Compound; Symmetry; System; Functional; Remark; Result
rhombohedral Mg2P2Se6; R-3; -; r2SCAN+rVV10; -; "percentage lattice strain Δa/a at 1% volume dilatation 0.15; axial strain εc (%) at a volume strain of 1% 0.71"
rhombohedral Cu3VTe3S; R3m; electrons; r2SCAN + spin-orbit coupling; The undoped crystal's own electrons and holes change the coefficient by 10 μV/K or more up to 10¹⁹ per cm³ at 600 K and up to 10²⁰ at 900 K, and the second set's often at heavier doping and lower temperature too. Those values, of which some even have their sign reversed, hang on the gap, and on giving electrons and holes the same relaxation time. r2SCAN usually makes a gap too narrow. HSE06 gives these bands a gap of 0.99 eV; "S at carrier concentration 1e+18 cm⁻³ and T = 600 K 76 μV/K; S at carrier concentration 1e+19 cm⁻³ and T = 600 K -551 μV/K; S at carrier concentration 1e+20 cm⁻³ and T = 600 K -395 μV/K; S at carrier concentration 1e+21 cm⁻³ and T = 600 K -207 μV/K"
monoclinic Zr(PO4)F; C2/c; -; r2SCAN; -; "lattice vibrational free energy at 50 K 85 meV atom⁻¹; lattice vibrational free energy at 100 K 83 meV atom⁻¹; lattice vibrational free energy at 200 K 74 meV atom⁻¹; lattice vibrational free energy at 298 K 59 meV atom⁻¹; lattice vibrational free energy at 600 K -21 meV atom⁻¹; lattice vibrational free energy at 1000 K -178 meV atom⁻¹"
monoclinic Ta2PdSe2S4; C2/m; -; r2SCAN+rVV10; -; total DOS at the Fermi energy calculated with SOC 0.15 per eV per atom
rhombohedral NaHoS2; R-3m; calculated at 300 K; r2SCAN; -; "median speed of heat-carrying phonons along the lowest-κ direction 1.9 km/s; median relaxation time of heat-carrying phonons along the lowest-κ direction 29 ps"
LiTl2CuSe4; I-4; at 300 K; r2SCAN+rVV10; -; "cutoff frequency for 50% of the phonon heat transport in 100 nm grains 29 cm⁻¹; cutoff frequency for 90% of the phonon heat transport in 100 nm grains 78 cm⁻¹"
orthorhombic K2Zn2Be2Si3O11; Imma; -; r2SCAN; -; "u_rms(K) along a at 298 K 0.120 Å; root-mean-square displacement of potassium atoms along b at 298 K 0.145 Å; root-mean-square displacement of potassium along the c axis at 298 K 0.106 Å; u_rms(Zn) along a at 298 K 0.077 Å; root-mean-square displacement of zinc atoms along b at 298 K 0.079 Å; root-mean-square displacement of zinc along the c axis at 298 K 0.099 Å"
orthorhombic Y3Ge5; -; -; r2SCAN; -; "centroid of the Y-projected phonon DOS 140 cm⁻¹; centroid of the Ge-projected phonon DOS 143 cm⁻¹"
monoclinic rhodium diarsenide; P21/c; -; r2SCAN; -; highest polar longitudinal optical phonon frequency 298 cm⁻¹
alpha-TiAu; -; -; r2SCAN; -; electrical resistivity at 300 K 16 μΩ·cm
cubic ScNi4Au; F-43m; -; r2SCAN; without LO-TO splitting; highest optical phonon frequency at Γ 353 cm⁻¹
monoclinic CaSn3S4; Pm; -; r2SCAN+rVV10 and r2SCAN; -; C46 0.2 GPa
orthorhombic Tl2SnO3; Pnma; electrons; r2SCAN + spin-orbit coupling; -; "S at carrier concentration 1e+18 cm⁻³ and T = 600 K -518 μV/K; S at carrier concentration 1e+19 cm⁻³ and T = 600 K -331 μV/K; S at carrier concentration 1e+20 cm⁻³ and T = 600 K -199 μV/K; S at carrier concentration 1e+21 cm⁻³ and T = 600 K -79 μV/K"
CdAs2; P41212; at 300 K; r2SCAN+rVV10; -; "median phonon mean free path for heat conduction 180 nm; median vg of heat-carrying phonons 1.9 km/s; median lifetime of heat-carrying phonons 68 ps"
TbAgSe2; I41md; electrons; HSE06; -; "S at carrier concentration 1e+18 cm⁻³ and T = 300 K -297 μV/K; S at carrier concentration 1e+19 cm⁻³ and T = 300 K -124 μV/K; S at carrier concentration 1e+20 cm⁻³ and T = 300 K -42 μV/K; S at carrier concentration 1e+21 cm⁻³ and T = 300 K -57 μV/K"
tetragonal Ba8As5F; I-4; electrons; HSE06 + spin-orbit coupling; -; "S at carrier concentration 1e+18 cm⁻³ and T = 600 K -504 μV/K; S at carrier concentration 1e+19 cm⁻³ and T = 600 K -309 μV/K; S at carrier concentration 1e+20 cm⁻³ and T = 600 K -140 μV/K; S at carrier concentration 1e+21 cm⁻³ and T = 600 K -52 μV/K"